DFT results

[RPA@PBEsol] TiW2CrN4 (P3m1), P3m1 order with 14% unlike pairs (remark: doubtful: it includes the strain energy of another functional's geometry): formation energy per atom = -0.62 eV/atom
[DFT-HSE06] KBaP (F-43m), +1.2% biaxial strain in the (110) plane: calculated smallest valence-to-conduction band gap at the same k-point = 1.990 eV, elastic strain energy = 1.369 meV atom⁻¹, average in-plane normal stress (+ tensile, − compressive) = 0.533 GPa